{"formula": "TbBiO₂Cl₂", "sg": "P4mm", "xc": "r2SCAN+rVV10", "shear modulus [GPa]": 44, "Young's modulus [GPa]": 112}
{"formula": "NdGaTe₂", "sg": "P2₁/m", "xc": "r2SCAN meta-GGA", "shear modulus [GPa]": 34, "Young's modulus [GPa]": 83}
{"formula": "calcite (calcium carbonate)", "xc": "r2SCAN meta-GGA", "shear modulus [GPa]": 34, "Young's modulus [GPa]": 89, "experimental value": "shear modulus = 32 GPa (calcite, isotropic polycrystal average), Young's modulus = 84.3 GPa (calcite)"}
{"formula": "SrLaCu₄", "sg": "Pmmm", "xc": "r2SCAN meta-GGA", "shear modulus [GPa]": 17, "Young's modulus [GPa]": 47}
{"formula": "Sr₃Ag₂", "sg": "P4/mbm", "xc": "r2SCAN meta-GGA", "shear modulus [GPa]": 11, "Young's modulus [GPa]": 29}
{"formula": "YBe₃As₃", "sg": "R-3", "xc": "r2SCAN+rVV10", "shear modulus [GPa]": 54, "Young's modulus [GPa]": 133}
{"formula": "Ta₄CoC₂", "sg": "Cmcm", "xc": "r2SCAN meta-GGA", "shear modulus [GPa]": 137, "Young's modulus [GPa]": 352}
{"formula": "ScZr₂Sn", "sg": "Cmcm", "xc": "r2SCAN meta-GGA", "shear modulus [GPa]": 45, "Young's modulus [GPa]": 114}
{"formula": "Co7PtSi16", "sg": "Fm-3m", "xc": "r2SCAN meta-GGA", "shear modulus [GPa]": 75, "Young's modulus [GPa]": 199}
{"formula": "Ti8AlC4", "sg": "I4/m", "xc": "r2SCAN meta-GGA", "shear modulus [GPa]": 73, "Young's modulus [GPa]": 190}
{"formula": "Li3LaP2", "sg": "P-3m1", "xc": "r2SCAN meta-GGA", "shear modulus [GPa]": 47, "Young's modulus [GPa]": 111}
{"formula": "W4Ni2C", "sg": "Fd-3m", "xc": "r2SCAN meta-GGA", "shear modulus [GPa]": 155, "Young's modulus [GPa]": 403}
{"formula": "ScVC₂", "sg": "R-3m", "xc": "r2SCAN meta-GGA", "shear modulus [GPa]": 165, "Young's modulus [GPa]": 401}
{"formula": "MnNi₃Ge₂", "sg": "P2₁/m", "xc": "r2SCAN meta-GGA", "shear modulus [GPa]": 38, "Young's modulus [GPa]": 103}
{"formula": "Hf₃BN₂", "sg": "P-3m1", "xc": "r2SCAN meta-GGA", "shear modulus [GPa]": 161, "Young's modulus [GPa]": 392}
{"formula": "InAsSe", "sg": "C2/m", "xc": "r2SCAN+rVV10", "shear modulus [GPa]": 16, "Young's modulus [GPa]": 42}
{"formula": "Er2OsCd", "sg": "P4/mmm", "xc": "r2SCAN+rVV10", "shear modulus [GPa]": 41, "Young's modulus [GPa]": 106}
{"formula": "CuVO₃", "sg": "C2/c", "xc": "r2SCAN meta-GGA", "shear modulus [GPa]": 11, "Young's modulus [GPa]": 29}
{"formula": "Na₃PtIn₃O₈", "sg": "C2/m", "xc": "r2SCAN meta-GGA", "shear modulus [GPa]": 50, "Young's modulus [GPa]": 126}
{"formula": "In₃CrO₆", "sg": "Ia-3", "xc": "r2SCAN+U+rVV10", "shear modulus [GPa]": 74, "Young's modulus [GPa]": 195}
{"formula": "Zr₃Rh₅", "sg": "Cmcm", "xc": "r2SCAN meta-GGA", "shear modulus [GPa]": 43, "Young's modulus [GPa]": 120}
{"formula": "La₄SnI₅", "sg": "C2/m", "xc": "r2SCAN+rVV10", "shear modulus [GPa]": 13, "Young's modulus [GPa]": 32}
{"formula": "Ti₃CrPt₁₂", "sg": "P4/mmm", "xc": "r2SCAN meta-GGA", "shear modulus [GPa]": 110, "Young's modulus [GPa]": 288}
{"formula": "LaAg₅Cd₇", "sg": "Imm2", "xc": "r2SCAN meta-GGA", "shear modulus [GPa]": 17, "Young's modulus [GPa]": 46}